DFT results

Compound  Space group  System  Theory  Remark  Result
tetragonal ZnAu₃Pd₄  No. 123  (110) surface  RPBE  on the Pd2AuZn side of (110), next to Pd  dissociation barrier of adsorbed H₂S (RPBE) 0.35 eV; DFT-RPBE transition state energy for dissociative chemisorption of H₂S -0.056 eV; dissociative chemisorption energy of H₂S with fragments on neighbouring sites at the RPBE level -0.79 eV
trigonal Mg₅SrP₄  No. 164  -  r²SCAN  -  computed E_gap 1.6 eV
hexagonal AlY₄N₃  No. 194  face: (0 0 1)  a learned potential, on slabs that it relaxed and DFT didn't  -  average surface energy of the equilibrium crystal shape from slabs relaxed with a machine-learned potential rather than DFT 1.68 J/m²; fractional contribution of the dominant facet family to the Wulff surface area, using MLFF-relaxed rather than DFT-relaxed slabs 24 %; equilibrium morphology flatness from MLFF-optimised slabs without DFT re-optimisation 1; elongation of the equilibrium crystal shape from slabs relaxed with a machine-learned potential rather than DFT 1.07; Wulff shape sphericity (MLIP-relaxed slabs, no DFT relaxation) 0.97; area fraction of {001} facets in the Wulff shape (MLIP-relaxed slabs, no DFT relaxation) 10 %
ilmenite-type zinc metastannate  -  (0001) surface  r²SCAN  -  ionization potential 7.1 eV